First-principles data

ordered Ga0.125Al0.875N (space group #8), substitutional zirconium impurity at the gallium site (Zr_Ga), ordered alloy by HSE06 hybrid DFT → minimum Zr–N interatomic distance in charge state +1 2.03 Å, off-centre displacement of the Zr atom at charge +1 0.07 Å, minimum Zr–N interatomic distance in charge state 0 2.04 Å, off-centre displacement of the Zr atom at charge 0 0.23 Å, minimum Zr–N interatomic distance in charge state -1 2.13 Å, off-centre displacement of the Zr atom at charge -1 0.37 Å
α-silicon nitride, substitutional zirconium impurity at the silicon site (Zr_Si), Wyckoff 6c, CN = 4 (N), d_avg = 1.74 Å by HSE06 hybrid DFT → minimum Zr–N interatomic distance in charge state 0 1.98 Å, off-centre displacement of the Zr atom at charge 0 0.15 Å, minimum Zr–N interatomic distance in charge state -1 2.00 Å, off-centre displacement of the Zr atom at charge -1 0.28 Å, minimum Zr–N interatomic distance in charge state -3 2.06 Å, off-centre displacement of the Zr atom at charge -3 0.32 Å
c-boron nitride, substitutional zirconium impurity at the boron site (Zr_B) by DD-RSH-CAM → minimum Zr–N interatomic distance in charge state +1 1.89 Å, off-centre displacement of the Zr atom at charge +1 0.04 Å, minimum Zr–N interatomic distance in charge state 0 1.88 Å, off-centre displacement of the Zr atom at charge 0 0.17 Å
ordered In0.125Al0.875N (space group #8), substitutional zirconium impurity at the indium site (Zr_In), ordered alloy by DD-RSH-CAM → minimum Zr–N interatomic distance in charge state +1 2.01 Å, off-centre displacement of the Zr atom at charge +1 0.05 Å